Computed values

Formula & Space group & System & Functional & Remark & Result \\
\hline
InGaZnO$_{4}$ (amorphous, low density, 5.53 g/cm³) & - & In atom (with a share of the trapped electrons; neighbours O at 2.22, 2.23 and 2.26 Å; H at 1.82 Å; nearest metal In at 2.84 Å; 1.82 Å from the defect) at an O vacancy with one H 2.5 Å away (charge -1; as H on metal; the missing O was bonded to 4 In; the metals nearest to the vacant site are In at 1.9 Å, In at 2.0 Å, In at 2.5 Å, In at 2.7 Å and Ga at 3.6 Å) & LAK ΔSCF on r2SCAN geometries & not checked against measurements; a learned potential made the glass; metals trap two of the electrons, and in HSE06 such forms are almost never as stable as charge +1; includes a lasting rearrangement of the glass; without the cell's charged background, about 0.2 eV higher per unit of positive charge & core-level In 3d binding-energy shift (relative to its element's mean in the defect-free film) -0.27 eV \\
α-Al2O3 & R-3c & C on Al's site next to Ga on Al's site, charge 0, spin 1/2, about C1 symmetry, nucleus: Al with 6 O at 1.75 to 2.17 Å, 3.15 Å from the atom with the most spin, mean of 2 alike & DD-PBE0 on HSE06 geometries & this charge is never the stable one; the sign means little, as η is near 1 & quadrupole coupling eQVzz/h of ²⁷Al -8.52 MHz \\
MgO & Fm-3m & C on O's site, charge +4, C3v symmetry, atom: the defect's C, with 3 O and 4 Mg as neighbours & r²SCAN & - & single-atom (Einstein) wavenumber (stiffest axis, with all other atoms held) 849 cm-1; single-atom (Einstein) wavenumber (middle axis, with all other atoms held) 735 cm-1; single-atom (Einstein) wavenumber (softest axis, with all other atoms held) 734 cm-1 \\
monoclinic HfO$_{2}$($\bar{1}$11) bearing 2.3 terminal OH and 2.3 bridging OH per nm² (hydroxylated) & - & reaction O-H* + SiH2Me2 → O-SiHMe2* + H2 (first ligand exchange), cell area 1.31 nm² & transition-state theory on HSE06-D3(BJ)//r2SCAN+rVV10 & r2SCAN+rVV10 missed its lab check on barriers; a higher saddle may lie on the way; other bonds change too & log10 of the rate constant of crossing the barrier in s⁻¹ (from the adsorbed state, 300 °C) 5.7; log10 of the rate constant of crossing the barrier in s⁻¹ (from the adsorbed state, 400 °C) 6.7 \\
the gas-phase dissociative ionization e⁻ + MoO2(NMe2) → MoO2 + NMe2⁺ (rearranged) + 2 e⁻ & - & - & ωB97M-V//ωB97X-D3(BJ) & not checked against measurements & thermochemical threshold energy at 0 K 9.58 eV \\
the reaction Ni(iPr-amd)2* → Ni(CH3CH(CH3)NC(CH2)NCH(CH3)CH3)(iPr-amd)* + H* on Ni/Si-terminated NiSi(111) precovered with 1.3 N(CH3)2 per nm² & - & 1.54 nm² cell, iPr-amd: N,N'-diisopropylacetamidinate & harmonic transition-state theory on RPBE//rev-vdW-DF2 & may be too fast, as any rise to the separated fragments isn't counted & log10 of the reaction probability per collision from the gas (300 °C, if the layer doesn't block it) -32.7 \\
thermal atomic layer deposition of rhodium on Rh(111) from alternating pulses of Rh(hfac)(CO)$_{2}$ and HCHO & - & doses: 10 Pa for 2 s then 100 Pa for 10 s, with 5 s purges, hfac: hexafluoroacetylacetonate & a mean-field microkinetic model on rev-vdW-DF2 (worse than guessing on published processes) & this model missed its lab check; the model has no sink for the precursor's carbon, so any that stays limits growth; self-limited growth, with solid C favoured & net Rh growth per cycle (400 °C) 0.28 atoms/nm² \\
SiH2CH3 adsorbed on Co/Si-terminated CoSi(100) precovered with 20.5 Co per nm² & - & 1.17 nm² cell & rev-vdW-DF2 & an adsorbed state may be short-lived & shortest bond from adsorbate Si to surface Co 2.28 Å; shortest bond from adsorbate H to surface Co 1.57 Å; C-H bond length within the adsorbate 1.10 Å; C-Si bond length within the adsorbate 1.88 Å; longest Si-H bond length within the adsorbate 1.78 Å \\
rhombohedral BaTiO$_{3}$ & - & Pb-for-Ti substitution (Pb$_{Ti}$), Δμ$_{i}$ = 0 for all elements, relative to the elemental phases & HSE & a hybrid suits this metal reservoir poorly; not checked against measurements & formation energy with Fermi level in mid gap 7.93 eV; most stable charge with Fermi level in mid gap 0.00 e; formation energy with Fermi level at valence band top (charge 0) 7.93 eV; formation energy with Fermi level at valence band top (charge -2) 13.64 eV \\
amorphous phase of In-Ga-Zn-O with 2:1:1 cation stoichiometry & - & In atom (bonded to 6 O; 3.62 Å from the defect) at an O vacancy (charge 0; the missing O was bonded to 1 In and 2 Ga; nearest metals In at 1.6 Å, Ga at 1.7 Å, Ga at 2.2 Å, Zn at 3.4 Å and Zn at 3.5 Å) & LAK on r2SCAN geometries & such values missed their lab check, which had only other elements; a learned potential made the glass & quadrupole coupling C_Q of ¹¹⁵In -123 MHz \\
zinc-blende SiC & - & Cu-for-Si substitution (Cu$_{Si}$), spin state with total moment 3 μB for defect charge 0 and 2 μB for defect charge -1 & HSE & the spin is unsure & mass-weighted displacement ΔQ between the charge states (0/-1) 0.84 amu^½ Å; largest displacement of an atom between the charge states (0/-1) 0.07 Å \\
β-Si3N4(0001) with 6.0 NH2 and 6.0 NH per nm² & - & etch step (*N)2(*NH)Ti(NH2) + HF(g) + H2O(g) → (*N)2(*NH)TiF + H2O(g) + NH3(g) (HF replacing NH2, with H2O as the proton's relay; Ti in place of the reacting Si atom), 1.50 nm² cell & HSE06-D3(BJ)//r2SCAN+rVV10 with a ωB97M-V cluster correction & r2SCAN+rVV10 missed its lab check on barriers; a higher saddle may lie on the way & overall barrier (largest rise from any state to a later one, desorption included) 0.74 eV \\
clean Mo(110) & - & band of the antisymmetric deformation of CH3 bonded to three Mo (the higher in wavenumber of 2 such; one mode per cell) at the reacting site after the step NMe2* → NMe* + CH3* (earlier: NMe2 is adsorbed alone), 1.1 nm² surface cell & r2SCAN+rVV10 & not checked against measurements; the product may have lower forms & infrared intensity (per cell, field normal to the surface) 0.0 km/mol \\
the reaction Mo(N(CH3)2)3* → Mo(N(CH3)2)2* + N(CH3)2* on Si-terminated Mo5Si3(110) & - & - & harmonic transition-state theory on r2SCAN+rVV10//rev-vdW-DF2 & the same calculation in rev-vdW-DF2 missed its lab check on barriers & log10 of the forward rate constant in s⁻¹ (200 °C) 11.8; log10 of the forward rate constant in s⁻¹ (300 °C) 11.9; log10 of the forward rate constant in s⁻¹ (400 °C) 12.0; log10 of the backward rate constant in s⁻¹ (300 °C, per site at unit coverages) 0.6 \\
bixbyite Sc$_{2}$O$_{3}$ & - & Ta-for-Sc substitution (Ta$_{Sc}$), Wyckoff position 24d, coordinated by 6 O at an average distance of 2.12 Å & DD-RSH-CAM & - & highest stable charge 2 e; lowest stable charge -3 e \\
O_i in a-In-Ga-Zn-O (In:Ga:Zn = 3:1:1) & - & site where the defect of charge 0 relaxes into a peroxide species, one O with Zn and Ga neighbors at 1.97 and 2.04 Å, its partner with In neighbors at 2.09 and 2.19 Å & r²SCAN & a learned potential made the glass; not checked against measurements, and a related check on crystals missed; a single hole may be bound too weakly; one site in one model; includes a lasting rearrangement of the glass & transition level below conduction band (0/-1) -0.07 eV; transition level above valence band (0/-1) 1.21 eV; transition level above valence band (-1/-2) 0.26 eV \\